{"compound": "La_Si defect in an a-HfO2/a-SiO2 stack between TiN(001) electrodes with 1.7 surplus O/nm²", "system": "3.5 Å from the electrode's outer plane at interface 2 (with the amorphous SiO2), in the amorphous SiO2, at a site bonded to 4 O, 8.6×10¹³ per cm²", "method": "LAK", "remark": "one site in one model; the defect moves or rebonds away from this site; includes another atom's leaving its site; only its sign was checked against measurements", "change in n-type Schottky barrier height, ΔSBH_n (positive with rising EWF) [eV]": 0.68}